Simulation summary

ωB97X-D3(BJ) run on the gas-phase protolysis SiCl3I + HI → SiCl2I2 + HCl finished: Si-I distance (new bond in the first product) = 2.39 Å, Si-I Mayer bond order (new bond in the first product) = 1.23, Hirshfeld charge on the Si in the first product = 0.24 e, H-Cl distance (new bond in the second product) = 1.28 Å, H-Cl Mayer bond order (new bond in the second product) = 0.99
ωB97X-D3(BJ) run on TaI₅ + SiCl₄ → TaClI₄ + SiCl₃I TS (ligand exchange, gas phase), S = 0 pathway finished: Si-I distance (forming bond) = 2.66 Å, Si-I Mayer bond order (forming bond) = 0.72